First-principles data

crystal & case & method & result \\
\hline
transition state of the gas-phase ligand exchange Mo(CH2CHCH2)Cp(CO)2 + GeH4 → MoHCp(CO)2 + GeH3CH2CHCH2 & step 2 of 2 along the singlet reaction coordinate & ωB97X-D3(BJ) & Mo–C distance (bond broken in the reaction) 2.49 angstrom; MBO of the Mo–C bond that breaks in the reaction 0.40; Ge–H distance (bond broken in the reaction) 2.47 angstrom; MBO of the Ge–H bond that breaks in the reaction 0.06; Mo–H distance (bond formed in the reaction) 1.70 angstrom; Mayer bond order of the new Mo–H bond made by the reaction 0.80 \\
complex between the products Mo(CH2CHCH2)3I and CH3CHCH2 of the gas-phase Mo(CH2CHCH2)4 + HI protolysis & S = 0 & ωB97X-D3(BJ) & Mo–C distance (bond broken in the reaction) 4.26 angstrom; MBO of the Mo–C bond that breaks in the reaction 0.00; H–I distance (bond broken in the reaction) 3.27 angstrom; MBO of the H–I bond that breaks in the reaction 0.00; Mo–I distance (bond formed in the reaction) 2.73 angstrom; Mayer bond order of the new Mo–I bond made by the reaction 1.04 \\